DFT results

r2SCAN+D4 predicts that C₄H₁₀N₁₂O₈ (C2/c, monoclinic) (at 1.5 GPa) (remark: doubtful: the k-points may have missed a band edge, or a crossing of bands) has a hole effective mass (harmonic mean over directions) of 2.192 mₑ.
r2SCAN predicts that BiPb2NbO6 (Amm2) has a hole effective mass (harmonic mean over directions) of 0.654 mₑ.
HSE06+BSE predicts that SrHOF (P63mc) (+1.5% shear strain between [1-100] and [11-20]) has a ground-state direct-exciton binding energy of 1.223 eV, an energy of the lowest optically active exciton of 5.381 eV and a n_BSE(589 nm) of 1.655.
rMS-RPBEl gives Zn₈S₅Se₂Te (P3m1, trigonal) (remark: doubtful: it includes the strain energy of another functional's geometry) an enthalpy of formation of -0.61 eV per atom.
PBEsol gives ordered Sc₀.₈Ga₀.₂N (I4/m, tetragonal) (remark: doubtful) a CBM effective mass of 0.33 mₑ.
r2SCAN predicts that chromium arsenide (I4₁md, tetragonal) (in the unit cell of VAs) has an electronic DOS in a window of about ±0.2 eV centered on the Fermi energy of 0.449 states/eV per atom, an average Fermi velocity of 3.416 10⁵ m/s, a spin polarisation in the vicinity of the Fermi level of 59.85 % and a largest atomic spin magnetic moment of 3.128 μB. In the lab, CrAs (phase not stated) shows an ordered moment of 1.7 μB (for Cr, helimagnetic, ambient pressure, neutron diffraction).
LDA gives FeCoAl₂ (P4/mmm, tetragonal) (P4/mmm ordered phase, 33% dissimilar pairs) an average volume per atom of 11.0 Å³/atom.
mBEEF predicts that Sr₂HgPAs (Cmc2₁, orthorhombic) has a CBM effective mass of 0.15 mₑ.
r2SCAN gives RbBrCl₂ (R3̄m, rhombohedral) ((0001) plane strained biaxially by +2%) a CBM effective mass of 1.14 mₑ.
PBEsol gives Ta₃Fe (Pm3̄n, cubic) an average volume per atom of 15.9 Å³/atom.
r2SCAN+rVV10 predicts that gold(I) cyanide (R3m, rhombohedral) has an average volume per atom of 17.8 Å³/atom.
optB86b-vdW predicts that Sr3Nb2TiO9 (P-3m1) (remark: doubtful: it includes the strain energy of another functional's geometry) has an enthalpy of formation of -3.24 eV per atom.
SOGGA predicts that BeNaAgSiSe₄ (C2, monoclinic) has a CBM effective mass of 0.18 mₑ.
r2SCAN gives LaCuGe (P-6m2) (+1.5% biaxial strain in the (0001) plane) an electronic DOS in a window of about ±0.2 eV centered on the Fermi energy of 0.491 states/eV per atom, an average Fermi velocity of 2.568 10⁵ m/s, an elastic strain energy of 6.027 meV per atom and a mean in-plane normal stress in the tension-positive convention of 2.853 GPa.
vdW-DF3-opt2 predicts that Nb₅MoPt₄ (P4/mmm, tetragonal) has an enthalpy of formation of -0.38 eV per atom.
r2SCAN gives Ni₃AuSn₂ (P6₃/mmc, hexagonal) (remark: doubtful) an electronic DOS in a window of about ±0.4 eV centered on the Fermi energy of 0.508 states/eV per atom.